Calculated properties

Within r2SCAN+rVV10 shifted to the HSE06 gap, monoclinic Na3NpO4(OH)2·6H2O (space group C2/c, no. 15) is found to have a threshold energy for direct absorption of 1 per micrometer of 4.61 eV, a computed absorption onset relative to the band gap of 0.92 eV, a threshold energy for direct absorption of 10 per micrometer of 4.72 eV, a direct absorption coefficient at 589 nm of 0.00 per μm and a photovoltaic efficiency limit of a 0.5 μm film from direct optical transitions of 0.1 %.
Within r2SCAN shifted to the HSE06 gap + spin-orbit coupling, α-PbGe4O9 is found to have a threshold energy for direct absorption of 1 per micrometer of 4.89 eV, a computed absorption onset relative to the band gap of 0.15 eV, a threshold energy for direct absorption of 10 per micrometer of 5.22 eV, a direct absorption coefficient at 589 nm of 0.00 per μm and a photovoltaic efficiency limit of a 0.5 μm film from direct optical transitions of 0.0 %.
Within r2SCAN+rVV10 shifted to the HSE06 gap, orthorhombic Ge2O7S (space group Pmn21, no. 31) is found to have a threshold energy for direct absorption of 1 per micrometer of 5.83 eV, a computed absorption onset relative to the band gap of 0.38 eV, a threshold energy for direct absorption of 10 per micrometer of 6.84 eV, a direct absorption coefficient at 589 nm of 0.00 per μm and a photovoltaic efficiency limit of a 0.5 μm film from direct optical transitions of 0.0 %.
Within r2SCAN shifted to the HSE06 gap, rhombohedral TlPF6 (space group R-3, no. 148) is found to have a threshold energy for direct absorption of 1 per micrometer of 7.42 eV, a computed absorption onset relative to the band gap of 0.06 eV, a threshold energy for direct absorption of 10 per micrometer of 7.49 eV, a direct absorption coefficient at 589 nm of 0.00 per μm and a photovoltaic efficiency limit of a 0.5 μm film from direct optical transitions of 0.0 %.